Simulation summary

beta-Si3N4 (space group P63/m), O on N's site next to interstitial H, on the N site with 3 Si neighbours at a mean 1.74 Å, net spin 0 μB at charge -2 and 1 μB at charge -3, in a metastable form at charge -2 by DD-r²SCAN (remark: it has rearranged away from the named sites; one charge is never the lowest (negative U); the pair isn't bound at some charges; such values missed their lab check) -> vertical optical ionization energy, electron to the conduction band, initial charge state -3 2.18 eV, vertical emission energy for recombination of a valence band hole with the defect in charge state -3 4.77 eV